Calculated properties

1. isolated neutral Rb–Cs atom pair, for the lowest-energy unrestricted determinant found: scalar-relativistic CCSD(T) (remark: unlike r2SCAN's) net number of unpaired spins (1.3 Å apart) 2, net number of unpaired spins (1.5 Å apart) 0.00
2. intermediate of the gas-phase ligand exchange Rh(C2H4)2(acac) + AlH3 → RhH(C2H4)2 + AlH2(acac), singlet, with both the old and the new bonds; acac: acetylacetonate: ωB97X-D3(BJ) Al-O distance (bond that the reaction forms) 1.75 Å, Al-O Mayer bond order (bond that the reaction forms) 0.89